Calculated properties

BeAlH5 in P21 / DFT (r2SCAN) / atomic volume: 8.8 A^3/atom
chalcopyrite zinc silicon diarsenide / the RPA on a second structure type (on r2SCAN's orbitals) / E_rel (α-NaFeO2 type, RPA): 363 meV atom⁻¹ / unsigned energy difference vs. the polymorph isostructural with α-NaFeO2 (RPA): 363 meV atom⁻¹
Nb2CS MAX phase / DFT (r2SCAN) / crystallographic density D_x: 6.91 g/cc / formation energy with respect to competing phases: 17 meV atom⁻¹ / cohesive energy of the solid: 6.80 eV atom⁻¹ / electronic density of states at the Fermi level N(E_F): 0.44 per eV per atom
Ga2Se5 in C2 / vdW-DF3-opt2 / crystallographic density D_x: 5.15 g/cc
Cs2CaBr4 in I4/mmm / r2SCAN+rVV10 / shear modulus of elasticity: 7 GPa / elastic modulus: 19 GPa
Fe2MoAl in Fm-3m / DFT (r2SCAN) / shear modulus of elasticity: 93 GPa / elastic modulus: 234 GPa
CaMn3Ti4O12 in Im-3 / DFT (r2SCAN) / magnetic moment: 0.00 μ_B/atom
Zn2Mo3O8 in P63mc / r2SCAN+U / crystallographic density D_x: 6.35 g/cc / formation energy with respect to competing phases: 94 meV atom⁻¹
Ac2PuO6 in Pnnm / DFT (r2SCAN) / theoretical band gap E_g: 0.91 eV
VFeCo4Ga2 in P4/mmm, double counting: fixed, bands: r2scan, kelvin: 600 / r2SCAN+DMFT at 600 K with a fixed double counting, paramagnetic / DMFT gap in the paramagnetic phase: 0.0 eV / local magnetic moment at long times in dynamical mean-field theory: 2.58 μB / instantaneous local moment (DFT+DMFT): 2.789 μB
VB2O4 in C2/c / spin-polarised G₀W₀@HSE06 / energy of the lowest unoccupied d state relative to the CBM (G0W0 on HSE06): 0.00 eV
Ruddlesden-Popper Sr3Cr2O7 in I4/mmm / DFT (r2SCAN) / formation enthalpy: -2.77 eV atom⁻¹
CuCdF4 in I4/mcm / DFT (r2SCAN) / formation enthalpy: -2.17 eV atom⁻¹
Mo2Fe3Si in P63/mmc / OFR2 / maximum magnetic moment on an individual atom: 1.68 μB / spontaneous magnetization: 0.83 T / magnitude of the spin polarisation P at the Fermi energy: 46 % / energy of the lowest non-ferromagnetic order relative to the ferromagnetic state: 17 meV per magnetic atom
TlPbSe2 in Pmmn / rev-vdW-DF2 / crystallographic density D_x: 8.27 g/cc / formation energy with respect to competing phases: 24 meV atom⁻¹ / electronic density of states at the Fermi level N(E_F): 0.49 per eV per atom
lithium ruthenate in C2/m / r2SCAN+DMFT at 600 K / share of the density of states projected onto magnetic ions at the poorer edge of that gap: 0.00 %
BaPd2Sn in Pmmn / DFT (r2SCAN) / atomic volume: 26.0 A^3/atom
MgZn2Te3 in Cc / the Wannier-Mott model (on r2SCAN's masses and permittivity) (remark: by the Wannier-Mott model) / theoretical exciton binding energy included in the optical gap: 0.03 eV
AgZn2AlTe4(102) surface in I-42m / r2SCAN+rVV10 / surface energy: 0.45 J/m²
Nb3Al2 in P4/mbm / the RPA on formation and cohesion (on r2SCAN's orbitals) / atomisation energy per atom within the random phase approximation (RPA): 5.77 eV atom⁻¹ / ACFDT-RPA formation energy: -0.306 eV atom⁻¹
manganese tetraboride in Pnnm / DFT (r2SCAN) / formation enthalpy: -0.23 eV atom⁻¹
TmMn4Si2 in Cmmm / DFT (r2SCAN) / formation enthalpy: -0.43 eV atom⁻¹
AuInTe2 in I-42m / r2SCAN+rVV10 / shear modulus of elasticity: 8.9 GPa / elastic modulus: 24 GPa
Bi6O8S in R-3 / hybrid DFT (HSE06) / theoretical band gap E_g: 2.90 eV